Simulation summary

Rh(acac)(cod)/HI thermal ALD of Rh on the Rh(111) substrate with an added H2 step at the end of each cycle, doses: 10 Pa for 2 s then 100 Pa for 10 s then 100 Pa for 10 s, with 5 s purges, acac: acetylacetonate, cod: 1,5-cyclooctadiene / a mean-field microkinetic model on optB88-vdW//rev-vdW-DF2 (worse than guessing on published processes) (remark: this model missed its lab check; the model has no sink for the precursor's carbon, so any that stays limits growth; no growth of Rh; that may be false, as this functional puts deposition too far uphill; not yet steady) / net Rh growth per cycle (100 °C) 0.0069 atoms/nm²